Task: estimate the r2SCAN+rVV10 result for Sn₂OF₂ in C2/m, no. 12.
Answer: 11 component of the elastic stiffness tensor in Voigt notation 61.3 GPa, 12 component of the elastic stiffness tensor in Voigt notation 6.6 GPa, 13 component of the elastic stiffness tensor in Voigt notation 31.6 GPa, 22 component of the elastic stiffness tensor in Voigt notation 39.3 GPa, 23 component of the elastic stiffness tensor in Voigt notation 9.6 GPa and 33 component of the elastic stiffness tensor in Voigt notation 51.7 GPa